Task: estimate the r2SCAN+rVV10 result for NaCa2ScO4 in Cm.
Answer: net spin moment 0.00 μ_B/atom